Computed values

With HSE, we obtain for N on C's site next to a vacancy of C in 4H-SiC (P63mc) (4H polytype, charge 0, spin 1/2, on the hexagonal site of C and the quasi-cubic site of C, about Cs symmetry, nucleus: Si with 4 C at 1.87 to 1.90 Å, 3.06 Å from the atom with the most spin, mean of 2 alike) a net spin on the atom (in its Voronoi cell) of 0.012 electrons, a net s spin on the atom (in its PAW sphere) of 0.001 electrons, a net p spin on the atom (in its PAW sphere) of 0.005 electrons and a net d spin on the atom (in its PAW sphere) of 0.004 electrons. With HSE, we obtain for vacancy-compensated Al-doped Pca2₁ ZrO2, Al on 18.8% of cation sites and vacancies on 4.69% of O sites (fully relaxed (zero stress), one Zr26Al6O61 SQS realization, single ferroelectric domain, Voigt axes 1 ∥ long lattice vector and 3 ∥ P counted from fluorite) (remark: not checked against measurements; the polar phase is strongly distorted) a piezoelectric constant e31 of -0.74 C/m², a piezoelectric constant e32 of -0.93 C/m², a piezoelectric constant e15 of -0.03 C/m² and a piezoelectric constant e24 of 1.34 C/m². With DD-PBE0 on HSE06 geometries, we obtain for Ni on the Ga site in hexagonal gallium nitride (charge 0, spin 3/2, about C3v symmetry, nucleus: Ga with 4 N at 1.95 Å, 5.51 Å from the atom with the most spin, mean of 3 alike) a quadrupole coupling eQVzz/h of ⁶⁹Ga of 2.06 MHz and a net spin on the atom (in its Voronoi cell) of 0.000 electrons. With HSE06 + Boltzmann transport with a constant mean free path, we obtain for HfWSi (Pnma, #62) (geometry optimized at the r²SCAN level, axis convention b < a < c) (remark: not checked against measurements) a transverse orbital magnetoresistance Δρ/ρ (averaged over three axes, with field times mean free path at 100 T nm) of 3.3 %, a transverse orbital magnetoresistance Δρ/ρ (averaged over three axes, with field times mean free path at 1000 T nm) of 85 %, a longitudinal orbital magnetoresistance Δρ/ρ (averaged over three axes, with field times mean free path at 100 T nm) of 1.4 % and a longitudinal orbital magnetoresistance Δρ/ρ (averaged over three axes, with field times mean free path at 1000 T nm) of 28 %.